First-principles data

compound, symmetry, case, functional, result
TaNbO5(100) surface, Pmn21, 5.8 Å slab, DFT (PBE), ionization potential (IP) 6.19 eV
TaSiC2(11-20) surface, R3m, 4.8 Å slab, PET-MAD-S 1.6 (machine-learned potential), surface formation energy 2.22 J m-2